First-principles data

When a two-dimensional structure of manganese disulfide (space group R-3m) (thickness of 3 layers) is calculated with rev-vdW-DF2, the work function is 5.93 eV.
When S substituting for O (site 1 of 4) in PbB4O7 (space group Pmn21) (1 in 28) is calculated with MACE-MPA-0 (machine-learned potential), the substitution energy is 4.76 eV.
We ran DFT-PBEsol on the (11-20) surface of Li2HCl (space group R-3m) (11.6 Å film) and found that its surface energy is 0.33 J/m2.
We ran HISS on a two-dimensional structure of MnAsS4 and found that its density of states within about 0.4 eV of the Fermi level is 0.182 states/eV per atom, its spin polarisation near the Fermi level is 6.07 % and its largest spin moment on one atom is 3.342 μB.
We ran DFT-r2SCAN on Hf2N2O (space group I4/mmm) and found that its lattice constant a is 3.980 Å and its lattice constant c is 10.82 Å.
We ran DFT-r2SCAN on Mg2VI6 (space group P-31m) and found that its largest spin moment on one atom is 2.781 μB.
We ran MACE-MPA-0 (machine-learned potential) on neutral interstitial carbon in Nb2VSi2 (space group P4/mbm) (supercell size: 30 atoms, reference: pure elements) and found that its formation energy is -0.25 eV.
When a (10-10)-oriented surface of NiCu5 (space group P-3m1) (film 8.7 angstroms in thickness) is calculated with DFT-r2SCAN, the work function is 4.53 eV.
We ran DFT (LDA) on hexagonal GaTe (space group P63/mmc) and found that its calculated gap between filled and empty levels is 0.141 eV.
When P substituting for Se (next to 1 Rh and 2 Sb) in a sheet of RhSbSe4 (1 in 24) is calculated with DFT-PBEsol, the work function is 5.60 eV.
We ran DFT-HSE06 on a (110) slab of Sr2Ni3 (ca. 9 Å thick, outermost strontium exchanged for calcium) and found that its calculated band gap is 0.00 eV.
We ran r²SCAN+rVV10 on a (110)-oriented surface of PtNi5 (space group P4/mmm) (film 7.3 angstroms in thickness) (remark: doubtful: it includes the strain energy of another functional's geometry) and found that its surface energy is 2.62 J/m2.
When magnesium-site silver (site 4 of 7) in Mg14YSn (space group Amm2) (1 in every 42 substituted) is calculated with MACE-MPA-0 (machine-learned potential), the substitution energy is -0.34 eV.
When a (110)-oriented surface of CaLaIrCu (space group Amm2) (film 8.6 angstroms in thickness) is calculated with DFT-HSE06, the calculated band gap is 0.00 eV.
When a neutral aluminum-on-indium antisite in ordered In0.25Al0.75N (space group Amm2) (supercell of 32 atoms) is calculated with DFT-HSE06, the calculated widest gap near the Fermi level is 3.520 eV and the calculated gap between filled and empty levels is 3.520 eV.
We ran rSCAN on a (100)-oriented surface of antimony oxysulfide (space group Cmc21) (film 7.7 angstroms in thickness) (remark: doubtful: it includes the strain energy of another functional's geometry) and found that its surface energy is 0.26 J/m2.